Simulation summary

Within HSE06, a (010) thin film of Cu3GeO4 (slab thickness of about 11 Å, indexed in the ordered cell, O atoms nearest the surface replaced with S) is found to have a theoretical band gap of 0.00 eV.

Within r²SCAN, a (0001)-oriented surface of Nb3N2 [R-3c, rhombohedral] (10.3 Å thick layer) is found to have a workfunction of 4.77 eV.

A (100)-oriented surface of KP [P2_12_12_1, orthorhombic] (9.0 Å thick layer) was studied in HISS, where its EA equals 2.37 eV.

A neutral vacancy on the Ti sublattice (V_{Ti}) (site 3 of 3) in Ti3Nb2CN4 [I4mm, tetragonal] (50-atom supercell) was studied in r²SCAN, where its mean density of states in a window of roughly ±0.4 eV centred on E_F equals 0.367 states/eV per atom.

Within r²SCAN, a neutral vacancy on the N sublattice (V_{N}) (next to 2 In, 2 Sc and 2 Y) in Y2Sc5InN8 [P4/mmm, tetragonal] (32-atom cell, chemical potentials of the pure elements) is found to have a formation energy E_f of 2.44 eV.

Within GGA-PBEsol, RaCd2P2 [I4/mmm, tetragonal] is found to have an average volume per atom of 24.6 Å3/atom.

The (11-20) surface of InGa3N2As2 [P3m1] (7.2 Å film) was studied in r²SCAN, where its ionization energy equals 5.08 eV.

Within PET-OMat-S (machine-learned potential), MgNb2Ir2 [P4/mbm] is found to have an elastic constant C44 of 73.12 GPa and a Voigt-Reuss-Hill Poisson ratio ν_VRH of 0.389.

Within r²SCAN, a Sb substitutional on Cd (Sb_{Cd}) in Mg2CdZnTe4 [I-42m, tetragonal] (1 out of 4) (remark: doubtful: the k-mesh, or the interpolation on it, may be too coarse) is found to have a mean dopant-site bond length (CN = 4) of 3.053 angstrom.

Within LDA, Rb2RhCo2S4 [Fmmm, orthorhombic] is found to have a magnetic moment of 0.33 Bohr magnetons per atom.

Within HSE06, a (110)-oriented surface of SrScCuSeTe2 [Cmcm, orthorhombic] (11.9 Å thick layer) is found to have a theoretical direct gap E_g,dir of 1.711 eV.

Within GGA-PBEsol, a (100)-oriented surface of Na2AgCl3 [I4/mmm, tetragonal] (7.8 Å thick layer) is found to have a surface energy γ of 0.31 J m⁻².

Within r²SCAN, LaAg4In8 [C2/m] is found to have a B_0 of 64 GPa.

Within mBEEF, a (100)-oriented surface of SrO3 [Aea2, orthorhombic] (14.7 Å thick layer) (remark: doubtful: it includes the strain energy of another functional's geometry) is found to have a surface energy γ of 0.53 J m⁻².

A (100)-oriented surface of La2Y2Ge2O [I4/mmm, tetragonal] (4.5 Å thick layer) was studied in HSE06, where its workfunction equals 2.92 eV.

Within r2SCAN+rVV10, Rb2TeBr4I2 [I4/m, tetragonal] is found to have an average volume per atom of 37.0 Å3/atom.